Calculated properties

Calculations on Hf₁₂Nb₃₇Ge₂₃ in Pm, no. 6 with r2SCAN yield an incompressibility of 172 GPa.
Calculations on ScHfP₂ in I4₁/amd, no. 141 with r2SCAN+rVV10 yield an incompressibility of 130 GPa.
With r2SCAN, we obtain for Sr29La2O32 in C2/m an incompressibility of 92 GPa.
Calculations on V₉S₁₆ in C2/m, no. 12 with r2SCAN yield an incompressibility of 27 GPa.